Computed values

BaScAuSe3 [P2_1/m], (010) slab, 4.1 Å film by HSE06 → ionization energy 5.84 eV
LiTaIrAl [F-43m], (110) slab, 6.5 Å film by HSE06 (remark: doubtful: it includes the strain energy of another functional's geometry) → surface formation energy 2.60 J m⁻²
NbMoCoAl9 [P312], neutral niobium-on-aluminum antisite (site 1 of 4), 36-atom cell by r²SCAN → DOS near EF (about ±0.4 eV) 0.490 states/eV per atom, degree of spin polarisation around EF -4.50 %, largest single-site spin moment (m_max) 1.683 μB
Ta2Si [I4/mcm], Fe substituting for Si, 1 in 8 by r²SCAN → length of lattice vector a 6.177 Å, lattice parameter c 5.020 Å, average nearest-neighbor distance at the 10-coordinate dopant site 2.563 Å, change in cell volume per atom -0.298 %
Ba3Pd4Zn4 [I-43m], (001) slab, 7.9 Å film by r²SCAN+SOC → work function Φ 3.70 eV
LiCrSe2 [R-3m], (11-20) slab, 7.3 Å film by HSE06 → E_vac − E_CBM 4.50 eV
ordered Na0.8Li0.2I [Immm], (100) slab, 6.7 Å film by r²SCAN → E_vac − E_CBM 2.00 eV
Ta2Co [I4/mcm], iron replacing cobalt, 1 in 8 by PBEsol → DOS near EF (about ±0.4 eV) 0.949 states/eV per atom
Ti2CoNi3Al10 [Amm2] by rVV10 (remark: doubtful: it includes the strain energy of another functional's geometry) → alloy formation enthalpy from the I4/mmm parent compounds TiNi2Al5 and TiCo2Al5 -1.161 meV atom⁻¹
Mg3CdHgSeTe4 [P1] by PET-OMat-S+D3(BJ) (machine-learned potential) → shear modulus (VRH average) 12.36 GPa, isotropic Young's modulus in the Voigt–Reuss–Hill (VRH) scheme 33.66 GPa, Γ-point frequency of the computational cell's topmost phonon branch 284.4 cm^-1, alloy formation enthalpy from the I-4 parent compounds Cd4HgSeTe4 and Mg4HgSeTe4 -0.092 meV atom⁻¹, Hill-averaged Poisson ratio 0.362, longitudinal wave speed cL in a polycrystal 3.369 km s⁻¹
KHgSe, (001) slab, about 7 Å thick (on the ordered crystal's own axes), with Tl for the outermost K by HSE06@PBE → ionization energy 4.48 eV
LaAuIn [Pnma] by r²SCAN → DOS near EF (about ±0.4 eV) 0.658 states/eV per atom